Computed values

SrPtAs(11-20) slab in P6_3/mmc, hexagonal, film 10.7 angstroms in thickness | r²SCAN | E_vac − EF 3.7 eV
Zr4C3N in R-3m, (11-20) surface, 6.6 Å film | GGA-PBE | E_vac − EF 3.0 eV
HgMg5S4Se2 in Cm | r²SCAN | formation energy per atom -1.4 eV/atom
ordered Sn0.375Si0.625 in R3, rhombohedral | GGA-PBE | N(E) within ~0.4 eV of EF 0.286 states/eV per atom
TiCuAl4 in I4/mmm, tetragonal, Ge_Al, x_Ge = 6.25% | GGA-PBEsol | a 6.295 angstrom | c-axis length 5.499 angstrom | ⟨d⟩ from the doped site to its 6 NNs 2.655 angstrom | atomic volume change ΔΩ/Ω0 -0.728 %
AuCuSn2(11-20) slab in P-3m1, trigonal, film 8.5 angstroms in thickness | LDA | E_vac − EF 4.8 eV
HfSn2SiO8 in P-1, triclinic | GGA-PBE (remark: doubtful) | directionally averaged hole effective mass (harmonic mean) 2.358 m_e
CsAuI2Cl in I4/mmm, tetragonal | MACE-MPA-0 (machine-learned potential) | highest phonon frequency at q = 0 for the cell used in the calculation 324.9 cm⁻¹
Rh2Al9, (001) thin film, approximately 9 Å thick, with Pt on the outermost Al sites | r²SCAN | computed band gap Eg 0.0 eV
HfSiSe in P4/nmm, neutral Si-on-Se antisite, under -1% of biaxial strain in the (001) plane, 24-atom cell, from the pure elements | LDA | formation energy 2.3 eV
TaPbS2 in P63/mmc, Ga substituting for Pb, 25% Ga | AM05 | N(E) within ~0.4 eV of EF 0.338 states/eV per atom
GaSBr, 2D slab | HSE | IP 6.9 eV
Nowotny–Juza lithium zinc phosphide(110) slab, film 18.3 angstroms in thickness | WC | surface formation energy 0.8 J/m^2
Sr3HfTi2O9 in P4/mmm, tetragonal, Ba_Sr (site 2 of 2), 1/6 substitution | GGA-PBE | a 4.040 angstrom | c-axis length 12.02 angstrom | ⟨d⟩ from the doped site to its 12 NNs 2.855 angstrom | atomic volume change ΔΩ/Ω0 1.083 %
stannite Cu2CdGeSe4 in I-42m, (100) surface, 14.3 Å film | r²SCAN | IP 5.8 eV
ordered Si0.5Ge0.5 in P-3m1, trigonal | HSEsol | computed maximum bandgap in the neighbourhood of the Fermi energy 0.825 eV | computed highest occupied to lowest unoccupied eigenvalue gap 0.825 eV; vs experimental value: Si0.5Ge0.5 (alloy, amorphous): optical gap 1.45 eV (film, hydrogenated a-Si,Ge:H, about 50 at.% Ge, glow discharge, Tauc plot)
ScInAlGaO6 in R3, rhombohedral | HSEsol | computed band gap Eg 4.7 eV
Au2AgSn(110) slab in Cmcm, orthorhombic, film 10.2 angstroms in thickness | r²SCAN (remark: doubtful: it includes the strain energy of another functional's geometry) | surface formation energy 0.7 J/m^2
CdHgZn3S5 in R3m, (11-20) surface, 5.9 Å film | GGA-PBEsol | average nearest-neighbor distance 2.313 angstrom | vertical distance between the film's topmost and bottommost nuclei 4.533 angstrom | separation of the closest pair of atoms 2.244 angstrom
ST12 carbon | HSE | computed band gap Eg 6.3 eV; vs experimental value: C (diamond, Fd-3m): band gap 5.45 eV (298 K)
barium tin tetrafluoride in P4/nmm, tetragonal, 2D slab, 2L | LDA | IP 5.8 eV
tetragonal tungsten silicide(001) slab in I4/mmm, tetragonal, film 7.9 angstroms in thickness | LDA | N(E) within ~0.2 eV of EF 0.602 states/eV per atom
HfNbN2 in P3m1, trigonal, neutral V_Nb, 36-atom host supercell, chemical potentials taken from the elemental phases | SevenNet-0 (machine-learned potential) | formation energy 1.6 eV
Pb6S3SeTe2(110) slab in P2/m, monoclinic, film 11.5 angstroms in thickness | GGA-PBE | average nearest-neighbor distance 2.870 angstrom | vertical distance between the film's topmost and bottommost nuclei 10.72 angstrom | separation of the closest pair of atoms 2.663 angstrom